Simulation summary

crystal  space group  case  theory  remark  result
tetragonal AgCu3Cs4Po4  I-42m, #121  -  PET-MAD-S 1.6 (machine-learned potential)  doubtful: the cell and its end members may not have kept one structure  E_mix (ref. CsAgPo and CsCuPo, both P4/nmm) 7.745 meV per atom
tetragonal Al2AuAgLa8  I4/mmm, #139  [100], [001] shear strain component = +1.5%  HSE06  -  calculated energy band gap 0.00 eV
orthorhombic InPdPtZr  Imm2, #44  -  HSE06  -  calculated energy band gap 0.00 eV
gamma-CsPbI3  Pnma  -0.5% biaxial strain in the (001) plane  MACE-MPA-0 (machine-learned potential)  without LO-TO splitting  top zone-centre optical mode 125 cm⁻¹
cubic V4NbTi  F-43m, #216  -  MACE-MPA-0 (machine-learned potential)  -  longitudinal wave speed cL in a polycrystal 6.034 km/s; polycrystalline transverse sound velocity 3.073 km/s; ΘD (elastic) 416.2 K
orthorhombic VZr2Si2Ge  Cmmm, #65  -  LDA  -  magnetization M 0.06 Bohr magnetons per atom
wurtzite-derived orthorhombic SnZnN2  Pna21, #33  -  HSE06  -  maximum phonon frequency at Γ (simulation cell) 690.4 cm⁻¹
orthorhombic SnFeAg2S4  Fmm2, #42  -  PBEsol  -  calculated energy band gap 0.00 eV
tetragonal FePdOTe  P4/nmm, #129  -  r2SCAN  doubtful: it relaxed to a cell whose proportions differ from the given one's by over 8%  electronic density of states near the Fermi level (within about 0.2 eV) 0.436 states/eV per atom; spin polarization near the Fermi level -27.84 %; maximum spin magnetic moment on a single atom 3.807 μB
Sn2S3Te  P-3m1  +0.5% biaxial strain in the (0001) plane  DD-r²SCANH  -  calculated energy band gap 1.30 eV
MgCuF4  P21/c  -  PBEsol  -  average volume per atom 11.2 Å³ per atom
monoclinic CsI2  C2/m, #12  ε_biax = +1% in the (100) plane  DD-r²SCANH  -  calculated energy band gap 3.25 eV
tetragonal Ta2HfN  P4/nmm, #129  -  MACE-MPA-0 (machine-learned potential)  without LO-TO splitting  top zone-centre optical mode 507 cm⁻¹
rhombohedral Ni3CuPdSc  R3m, #160  -  r2SCAN  -  ρ 8.474 g/cc; mean nearest-neighbour distance 2.513 Å; unit cell dimension a 4.757 Å; lattice constant c 11.73 Å; average distance d_avg from Ni to the 6 nearest atoms 2.382 Å; average distance d_avg from Cu to the 6 nearest atoms 2.389 Å
CrMn2Ni  Fm-3m  -  r²SCAN+rVV10  -  electronic density of states near the Fermi level (within about 0.2 eV) 0.447 states/eV per atom; avg. Fermi velocity vF 2.150 10⁵ m/s; spin polarization near the Fermi level 70.24 %; maximum spin magnetic moment on a single atom 3.839 μB
cubic TiMgF6  Fm-3m, #225  -  r2SCAN  -  unit cell dimension a 7.687 Å; ρ 2.722 g/cc; mean nearest-neighbour distance 1.881 Å
tetragonal GaAl2BaSi  I4mm, #107  -  HSE06  -  electronic density of states near the Fermi level (within about 0.2 eV) 0.368 states/eV per atom
orthorhombic NiNbHf  Ima2, #46  -  SevenNet-0 (machine-learned potential)  -  VRH shear modulus G 26.73 GPa; E_VRH 75.97 GPa; Poisson's ratio from the Hill-averaged bulk and shear moduli 0.421; longitudinal wave speed cL in a polycrystal 4.252 km/s; polycrystalline transverse sound velocity 1.570 km/s; ΘD (elastic) 207.0 K
Y2Pd2O5  P42/m  -  PBEsol  -  directionally averaged hole effective mass (harmonic mean) 2.921 m_e; VRH shear modulus G 51.15 GPa; E_VRH 138.6 GPa; elastic stiffness c11 230.2 GPa; elastic stiffness c12 110.8 GPa; elastic stiffness c13 108.5 GPa
orthorhombic Au2BaP4  Fddd, #70  ε_biax = +1% in the (010) plane  N12  -  E(ε) − E(0) 0.574 meV per atom; mean in-plane stress (negative in compression) 0.493 GPa
orthorhombic Ni4PtPdFe2B4  Amm2, #38  -  optB88-vdW  -  magnetization M 0.33 Bohr magnetons per atom
HgTlInSnBr4  Cm  -  HSEsol  -  calculated minimum direct band gap 1.983 eV; directionally averaged hole effective mass (harmonic mean) 0.455 m_e
L11 CuPt  R-3m, #166  -  PBEsol  -  average volume per atom 13.4 Å³ per atom
tetragonal AlGaAu2Se4  I-42m, #121  -  MACE-MPA-0 (machine-learned potential)  -  formation energy from the elements -0.39 eV per atom
trigonal Zn2Au2Ba3As4  P-3m1, #164  ε_[1-100] = +1.5%, uniaxial  r2SCAN  -  strain averaged over the two transverse directions -0.403 %
tetragonal ZrHfSi2As2  P4mm, #99  -  PBEsol  -  VRH shear modulus G 90.32 GPa; E_VRH 221.2 GPa; elastic stiffness c11 243.6 GPa; elastic stiffness c12 74.76 GPa; elastic stiffness c13 77.75 GPa; elastic stiffness c33 256.4 GPa
tetragonal Zn3Pt  I4/mmm, #139  -  r2SCAN  -  ab-plane electron-phonon resistivity at 300 K 8.506 uOhm cm; ρc (phonon-limited, 300 K) 15.33 uOhm cm; e-ph coupling constant 0.372; electronic mean free path ℓ at 300 K 12.33 nm
CaPbC4N4S4  C2  -  r2SCAN  doubtful  directionally averaged hole effective mass (harmonic mean) 1.211 m_e
CoNiAgIr  Pmm2  on the lattice of CoNiAgCu  MS-B86bl  -  magnetization M 0.75 Bohr magnetons per atom
tetragonal Hg4CdSe2Te3  I-4m2, #119  -  Stillinger-Weber (force field)  -  bulk modulus 46 GPa
rhombohedral GaAlLa2O6  R-3, #148  -  LDA  doubtful: it includes the strain energy of another functional's geometry  formation energy from the elements -3.31 eV per atom
cubic CdO2  -  -  mBEEF  -  average volume per atom 13.0 Å³ per atom